Computed values

Within r²SCAN, an O atom (bonded to 1 In, 1 Ga and 2 Zn; 3.45 Å from the defect) at an O vacancy (charge 0; the missing O was bonded to 1 In, 1 Ga and 2 Zn; nearest metals Zn at 1.5 Å, Ga at 2.0 Å, Zn at 2.3 Å, In at 2.9 Å and Ga at 3.3 Å) in amorphous InGaZnO₄ (a-InGaZnO₄) (remark: such values missed their lab check; a learned potential made the glass) is found to have a ¹⁷O C_Q of -1.27 MHz and an electric field gradient asymmetry parameter of 0.61.